{"formula": "a-In-Ga-O (cation ratio In:Ga = 3:1)", "case": "O atom (bonded to 4 In; 2.78 Å from the defect) at interstitial H (charge -1; as a hydroxyl; nearest metals In at 2.6 Å, In at 2.8 Å, In at 2.8 Å, In at 2.9 Å and Ga at 3.0 Å)", "xc": "r2SCAN meta-GGA", "remark": "such values missed their lab check; a learned potential made the glass; the structure isn't a minimum in HSE06; it may ionize in a larger cell; metals trap two of the electrons, and in HSE06 such forms are almost never as stable as charge +1; includes a lasting rearrangement of the glass", "quadrupole coupling C_Q of ¹⁷O [MHz]": 2.27, "field-gradient asymmetry η": 0.58}
{"formula": "the (211) twin boundary in C11b WSi2", "xc": "r2SCAN meta-GGA", "shortest Si-Si distance [Å]": 2.40, "shortest Si-W distance [Å]": 2.47, "shortest W-W distance [Å]": 3.14}
{"formula": "post-reaction complex of the ligand exchange Ni(CH2CHCH2)2 + AlH3 → NiH(CH2CHCH2) + AlH2(CH2CHCH2) in the gas phase", "case": "spin-zero state", "xc": "PBE0-D3(BJ)//ωB97X-D3(BJ)", "remark": "not checked against measurements", "enthalpy at 298 K relative to the separated reactants [kJ/mol]": -122.7}
{"formula": "dissociative attachment of a free electron to SiHClBr2 (gas phase, products SiClBr2⁻ and H)", "xc": "B2GP-PLYP-D3(BJ)//ωB97X-D3(BJ)", "remark": "not checked against measurements", "thermochemical threshold energy at 0 K [eV]": 0.70}
{"formula": "amorphous InGaZnO4 of low density (4.75 g/cm³)", "case": "O atom (bonded to 1 In, 1 Ga and 1 Zn at 1.83 to 2.04 Å), defect-free, quenched sample 2", "xc": "HSE06 on r2SCAN geometries", "remark": "such values missed their lab check; a learned potential made the glass", "quadrupole coupling C_Q of ¹⁷O [MHz]": 5.49}
{"formula": "Si0.5Ge0.5(100)-(2×1) with one H per dimer atom", "case": "etch step (*Ge)2(*SiH)GeH + HCl(g) → (*Ge)2GeHCl + *SiH2 (HCl breaking the Ge-Si dimer bond), surface area of 1.22 nm² per cell", "xc": "transition-state theory on r2SCAN+rVV10", "remark": "this method missed its lab check on barriers; one random arrangement of the alloy", "log10 of the rate of crossing the barrier in s⁻¹ (from the gas at 1 Torr, per free site, 25 °C)": -15.8, "log10 of the rate of crossing the barrier in s⁻¹ (from the gas at 1 Torr, per free site, 250 °C)": -7.7, "log10 of the rate of crossing the barrier in s⁻¹ (from the gas at 1 Torr, per free site, 600 °C)": -3.2, "log10 of the rate constant of crossing the barrier in s⁻¹ (from the adsorbed state, 25 °C)": -9.8}
{"formula": "a-In-Zn-O (cation ratio In:Zn = 1:3)", "case": "O atom (neighbours In at 2.02 Å (which has 4 O), Zn at 2.03 Å (4 O), Zn at 2.03 Å (4 O), Zn at 2.35 Å (4 O); 2.79 Å from the defect) at an O vacancy (charge +1; the missing O was bonded to 1 In and 3 Zn; nearest metals Zn at 1.9 Å, Zn at 1.9 Å, Zn at 2.5 Å, In at 2.6 Å and In at 3.3 Å)", "xc": "r2SCAN meta-GGA", "remark": "a learned potential made the glass; it may ionize in a larger cell; this form is never the stable one in HSE06", "net s spin on the atom (in its PAW sphere) [electrons]": 0.007, "net p spin on the atom (in its PAW sphere) [electrons]": 0.035}
{"formula": "Cl on O's site in amorphous In-Zn oxide (In:Zn = 1:2)", "case": "at an O site originally bonded to Zn at 1.95 Å, Zn at 2.03 Å, In at 2.12 Å, In at 2.51 Å", "xc": "r2SCAN meta-GGA", "remark": "a learned potential made the glass; not checked against measurements; one site in one model; in a larger cell the conduction band may take its electrons; includes a lasting rearrangement of the glass", "transition level below conduction band (+1/-1) [eV]": -1.09}
{"formula": "LiAl3", "sg": "Pm-3m, #221", "case": "Li randomly substituted for Al, 8% of Al sites, equivalent to 5.8 per 100 total lattice sites", "xc": "DFT (PBEsol)", "shortest distance from Li to the nearest Li [Å]": 2.74, "shortest distance from Li to the nearest Al [Å]": 2.76, "shortest distance from Al to the nearest Al [Å]": 2.77}
{"formula": "OH-terminated amorphous SiO2 (4.1 OH nm⁻²)", "case": "H2 adsorbed on a full inhibitor layer of pivalic acid (bound by tBuCOOH + OH* → C5H9O2* + H2O; 2.8 per nm²), A = 1.45 nm² per cell", "xc": "r2SCAN+rVV10", "remark": "one patch of a glass that a learned potential made; the slab has a lower form", "shortest distance from the molecule's H to the surface's O [Å]": 2.75, "net Bader charge of the adsorbed molecule [e]": 0.00}
{"formula": "aminated monoclinic HfO2(001), with 3.8 bridging NH2 and 3.8 bridging OH per nm²", "case": "etch step *Hf + *NH2 + HCl(g) + H2O(g) → *Hf-Cl + H2O(g) + NH3(g) (HCl turning NH2 into NH3, with H2O as the proton's relay), surface area of 1.06 nm² per cell", "xc": "r2SCAN+rVV10", "remark": "the surface is metastable, as it has a lower form", "Bader charge of the reacting N atom at the transition state [e]": -1.37, "Bader charge of the reacting Cl atom at the transition state [e]": -0.57, "Bader charge of the reacting O atom at the transition state [e]": -1.15}
{"formula": "dissociation step *Rh(CH2CHCH2)(CO)2 → *Rh(CH2CHCH2)(CO) + *CO on the (211) facet of Rh", "xc": "harmonic transition-state theory on optB88-vdW//rev-vdW-DF2", "remark": "the same calculation in rev-vdW-DF2 missed its lab check on barriers", "log10 of the forward rate constant in s⁻¹ (200 °C)": 12.5, "log10 of the forward rate constant in s⁻¹ (300 °C)": 12.6, "log10 of the forward rate constant in s⁻¹ (400 °C)": 12.7, "log10 of the backward rate constant in s⁻¹ (300 °C, per site at unit coverages)": 8.9, "log10 of the reaction probability per collision from the gas (300 °C)": 0.0}
{"formula": "antiperovskite TlY3C", "case": "r2SCAN lattice parameters and atomic positions", "xc": "HSE06 + Boltzmann transport with a constant mean free path", "remark": "the same calculation in r2SCAN missed its lab check; its Fermi surface is small, so slight doping could change this greatly", "ordinary weak-field Hall coefficient at 295 K (negative if electron-like) [×10⁻¹⁰ m³/C]": -270}
{"formula": "wurtzite GaN with Li on 4.17% of the cation sites and P on 4.17% of the cation sites", "case": "stress-free, one quasi-random Ga44Li2P2N48 cell", "xc": "DFT-LDA", "remark": "the same calculation in r2SCAN+rVV10 missed its lab check", "optical permittivity perpendicular to c": 5.62, "optical permittivity along c": 5.79}
{"formula": "gas-phase reaction BMe2(O2CH) → BHMe2 + CO2", "xc": "transition-state theory on r2SCAN-D4//PBE0-D3(BJ)", "remark": "not checked against measurements", "log10 of the high-pressure rate constant in s⁻¹ (200 °C)": -0.2, "log10 of the high-pressure rate constant in s⁻¹ (300 °C)": 2.2, "log10 of the high-pressure rate constant in s⁻¹ (400 °C)": 4.0}
{"formula": "hydroxylated β-Ga2O3(010), with 5.8 terminal OH and 5.8 bridging OH per nm², after replacing 5.8 OH per nm² by F", "case": "1.37 nm² cell", "xc": "rev-vdW-DF2//r2SCAN+rVV10", "shift of the vacuum level from the unmodified surface (against the potential deep in the slab) [eV]": 1.42}
{"formula": "SiClF2* → SiF2* + Cl* on the Ni/Si-terminated NiSi(010) surface (lattice parameters b < a < c)", "xc": "harmonic transition-state theory on r2SCAN+rVV10//rev-vdW-DF2", "remark": "the same calculation in rev-vdW-DF2 missed its lab check on barriers", "log10 of the forward rate constant in s⁻¹ (200 °C)": 10.9, "log10 of the forward rate constant in s⁻¹ (300 °C)": 11.2, "log10 of the forward rate constant in s⁻¹ (400 °C)": 11.5, "log10 of the backward rate constant in s⁻¹ (300 °C, per site at unit coverages)": 6.4}
{"formula": "diamond-cubic germanium", "case": "defect pair of interstitial F and a lattice vacancy (F_i–Vac_Ge), at the measured lattice, charge +1, atom: Ge with 1 F at 1.84 Å and 3 Ge at 2.42 to 2.46 Å, 1.8 Å from the defect", "xc": "PBEsol ΔSCF on r2SCAN geometries", "remark": "such values missed their lab check; one k-point can split like atoms by about 0.3 eV", "core-level Ge 2p binding-energy shift (relative to the perfect crystal) [eV]": 0.66}
{"formula": "c-elemental silicon", "case": "defect pair of substitutional S and substitutional C (S_Si–C_Si), charge +1, spin 1/2, about C3v symmetry, nucleus: Si with 4 Si at 2.35 to 2.37 Å, 3.37 Å from the atom with the most spin, mean of 3 alike", "xc": "HSE06 hybrid DFT", "remark": "sensitive to the k-mesh; rough, as it's sensitive to the k-mesh; the isotropic part lacks core polarization", "principal ²⁹Si hyperfine value (smallest in size) [MHz]": -27.3, "principal ²⁹Si hyperfine value (middle in size) [MHz]": -28.1, "principal ²⁹Si hyperfine value (largest in size) [MHz]": -46.6}
{"formula": "O vacancy with added N near the amorphous HfO2/amorphous InGaZn4O7 interface", "case": "1.0 Å into the a-HfO2 from interface 1", "xc": "HSE06 hybrid DFT", "remark": "one site in one model; not checked against measurements", "binding energy (positive if bound) relative to a free N atom (charge 0 before and after) [eV]": 5.10}
{"formula": "Cu(100) with its terrace covered by 5.9 Cl per nm²", "case": "etch step *CuCl + *Cl → CuCl2(g) (the Cu is an adatom, and takes Cl from the terrace), surface area of 1.01 nm² per cell", "xc": "r2SCAN+rVV10", "remark": "not checked against measurements; the open-shell product is less sure", "reaction energy (to the separated products) [eV]": 3.40, "desorption energy of the gaseous product [eV]": 3.66}
{"formula": "reaction RuO(tmm)* → Ru(tmm)* + O* on Ru(0001)", "case": "tmm: trimethylenemethane", "xc": "r2SCAN+rVV10//rev-vdW-DF2", "remark": "this method puts whole depositions too far uphill", "reaction energy (each species adsorbed separately) [eV]": -0.25}
{"formula": "dinickel silicide (Ni2Si)", "sg": "Pnma, #62", "case": "hop of a host Si atom into an adjacent Si vacancy, migration path of 3.2 Å, initial-to-final site vector (0.42, -0.5, -0.23) in crystal coordinates", "xc": "PBEsol + a wind-force scattering model", "remark": "the same calculation in r2SCAN missed its lab check; its sign is often wrong in transition metals", "electron-wind coefficient K, the wind's effective charge times the resistivity (negative if pushed along the electron flow) (current along the jump) [μΩ cm]": 49}
{"formula": "formation of Mo(NH)F5* and F* from Mo(NH)F6* on the Mo/N-terminated β-Mo2N(001) slab", "xc": "harmonic transition-state theory on r2SCAN+rVV10//rev-vdW-DF2", "remark": "the same calculation in rev-vdW-DF2 missed its lab check on barriers; may include the slab's own magnetism", "log10 of the forward rate constant in s⁻¹ (200 °C)": 11.0, "log10 of the forward rate constant in s⁻¹ (300 °C)": 11.3, "log10 of the forward rate constant in s⁻¹ (400 °C)": 11.5, "log10 of the backward rate constant in s⁻¹ (300 °C, per site at unit coverages)": -1.4}